Calculated properties

When PbLi3 (Fm-3m) is calculated with PET-MAD-S 1.6 (machine-learned potential), the isotropic shear modulus μ (Hill approximation) is 16.17 GPa, the Young's modulus E in the Hill approximation is 40.42 GPa, the elastic stiffness constant C11 is 33.86 GPa, the elastic stiffness constant C12 is 23.39 GPa, the elastic stiffness constant C44 is 32.81 GPa and the isotropic Poisson ratio (VRH) is 0.249. When κ-Co3AlC (Pm-3m) (lattice parameters set to MgCo3C values) is calculated with GGA-PBEsol, the isotropic shear modulus μ (Hill approximation) is 112.0 GPa, the Young's modulus E in the Hill approximation is 286.1 GPa, the elastic stiffness constant C11 is 428.2 GPa, the elastic stiffness constant C12 is 107.7 GPa, the elastic stiffness constant C44 is 87.76 GPa and the largest local magnetic moment (spin contribution) is 0.000 μ_B. When CaB6 (Pm-3m) (lattice parameters set to YB6 values) is calculated with MACE-MPA-0 (machine-learned potential), the isotropic shear modulus μ (Hill approximation) is 58.59 GPa, the Young's modulus E in the Hill approximation is 156.4 GPa, the elastic stiffness constant C11 is 355.0 GPa, the elastic stiffness constant C12 is 59.12 GPa and the elastic stiffness constant C44 is 27.88 GPa. In the lab, unstrained CaB6 (CaB6 type, Pm-3m) shows a Young's modulus of 452 GPa. When NaPd2 (P63/mmc) is calculated with PET-MAD-S 1.6 (machine-learned potential), the isotropic shear modulus μ (Hill approximation) is 35.59 GPa, the Young's modulus E in the Hill approximation is 93.65 GPa, the elastic stiffness constant C11 is 143.4 GPa, the elastic stiffness constant C12 is 61.77 GPa, the elastic stiffness constant C13 is 50.79 GPa and the elastic stiffness constant C33 is 148.7 GPa. We ran PET-OMat-S (machine-learned potential) on ordered Hg0.25Mg0.75S0.5Se0.5 (Cmm2) and found that its isotropic shear modulus μ (Hill approximation) is 16.13 GPa, its Young's modulus E in the Hill approximation is 43.52 GPa, its isotropic Poisson ratio (VRH) is 0.349, its isotropic aggregate V_P is 4.182 km/s, its transverse sound velocity v_t of the polycrystalline aggregate is 2.014 km/s and its Debye characteristic temperature from elastic data is 227.9 K. When Ti3YN4 (Pm-3m) is calculated with PET-OMat-S (machine-learned potential), the isotropic shear modulus μ (Hill approximation) is 141.2 GPa, the Young's modulus E in the Hill approximation is 351.2 GPa, the elastic stiffness constant C11 is 445.9 GPa, the elastic stiffness constant C12 is 119.7 GPa and the elastic stiffness constant C44 is 128.2 GPa. We ran MACE-MPA-0 (machine-learned potential) on NbCaO2S (P4/mmm) (lattice parameters set to SrNbO2S values) and found that its isotropic shear modulus μ (Hill approximation) is 37.66 GPa, its Young's modulus E in the Hill approximation is 101.8 GPa, its elastic stiffness constant C11 is 265.9 GPa, its elastic stiffness constant C12 is 76.78 GPa, its elastic stiffness constant C13 is 47.11 GPa and its elastic stiffness constant C33 is 184.5 GPa. We ran PET-MAD-S 1.6 (machine-learned potential) on Al2Ga5N7 (R-3m) and found that its isotropic shear modulus μ (Hill approximation) is 162.2 GPa, its Young's modulus E in the Hill approximation is 401.4 GPa, its elastic stiffness constant C11 is 525.8 GPa, its elastic stiffness constant C12 is 145.3 GPa, its elastic stiffness constant C13 is 91.90 GPa and its elastic stiffness constant C33 is 578.0 GPa.